DFT results

With GAM, we obtain for BiSnTe3 (P2_1/m, monoclinic) (remark: doubtful: it includes the strain energy of another functional's geometry) an E_form of -0.07 eV atom⁻¹.
Calculations on B6Co2HfV (C2/m, monoclinic) with MACE-MPA-0 (machine-learned potential) yield an E_form of -0.63 eV atom⁻¹.
With PBEsol, we obtain for CdHgTe8Zn6 (Cm, monoclinic) an E_form of -0.34 eV atom⁻¹.
Calculations on Se8W2Zr (P-3m1, trigonal) with rVV10 yield an E_form of -0.24 eV atom⁻¹.
Calculations on Ti2I3Br3 (Amm2) with PBEsol (remark: doubtful: it includes the strain energy of another functional's geometry) yield an E_form of -1.24 eV atom⁻¹.
With r2SCAN, we obtain for CrHf8Ir4V3 (Pm-3m, cubic) an E_form of -0.61 eV atom⁻¹.
With r2SCAN, we obtain for NiRu2Ti (I-4m2, tetragonal) an E_form of -0.26 eV atom⁻¹.
Calculations on Y5ScAl2O2 (Amm2) with SOGGA (remark: doubtful: it includes the strain energy of another functional's geometry) yield an E_form of -1.39 eV atom⁻¹.
Calculations on Au5Ag4Sn (P3m1) with HSE06 (remark: doubtful: it includes the strain energy of another functional's geometry) yield an E_form of 0.09 eV atom⁻¹.
With RPA@r2SCAN, we obtain for AuVZr2 (P4/mmm, tetragonal) an E_form of -0.23 eV atom⁻¹.
With PET-OMat-S (machine-learned potential), we obtain for Bi3Ga4N (Pm-3m, cubic) an E_form of 0.61 eV atom⁻¹.
With r2SCAN, we obtain for PbB2SnO6 (R-3) an E_form of -2.18 eV atom⁻¹.
With HSE06, we obtain for HgPbS2 (P2_1/m, monoclinic) (remark: doubtful: it includes the strain energy of another functional's geometry) an E_form of -0.25 eV atom⁻¹.
Calculations on Sr2ZrPbO6 (I4/m) with r2SCAN yield an E_form of -2.75 eV atom⁻¹.
With PET-OMat-S (machine-learned potential), we obtain for BiScZr (P4/nmm, tetragonal) an E_form of -0.46 eV atom⁻¹.
Calculations on GaNb2Si (P6_3/mmc, hexagonal) with PBEsol yield an E_form of -0.22 eV atom⁻¹.
Calculations on CrRh2Sn (I4/mmm, tetragonal) with PBEsol yield an E_form of -0.31 eV atom⁻¹.
Calculations on AlCa4GaIr2Rh2 (C2, monoclinic) with r2SCAN (remark: doubtful: it includes the strain energy of another functional's geometry) yield an E_form of -0.66 eV atom⁻¹.
Calculations on AgCo4 (I4/m, tetragonal) with r2SCAN (remark: doubtful: it includes the strain energy of another functional's geometry) yield an E_form of 0.27 eV atom⁻¹.
With OFR2, we obtain for CoPtRu2Si5 (P3m1, trigonal) (remark: doubtful: it includes the strain energy of another functional's geometry) an E_form of -0.29 eV atom⁻¹.
With r2SCAN+rVV10, we obtain for Ca4NaO12Ta3 (Im-3m, cubic) an E_form of -3.05 eV atom⁻¹.
With r2SCAN+D3(BJ), we obtain for S4SeTeTi3 (P3m1, trigonal) an E_form of -1.40 eV atom⁻¹.
Calculations on AsB4N2P (Pmm2, orthorhombic) with RPA@r2SCAN yield an E_form of -0.08 eV atom⁻¹.
Experimentally, SnSe (Pnma) has a formation enthalpy of -88.7 kJ/mol (298.15 K). Calculations on tin monoselenide (SnSe) (I4/mmm, tetragonal) with PBEsol yield an E_form of -0.40 eV atom⁻¹.